bond scission of adsorbed CO₂ that gives CO* and O* on ruthenium (0001) / optB88-vdW//rev-vdW-DF2 (remark: not checked against measurements) / reaction energy E_rxn, non-interacting separate adsorbates -1.46 eV
dissociation step *MoO₂(CH₃)Cl → *MoO₂Cl + *CH₃ on the (321) facet of Mo / rev-vdW-DF2 (remark: this method puts whole depositions too far uphill) / reaction energy E_rxn, non-interacting separate adsorbates -0.64 eV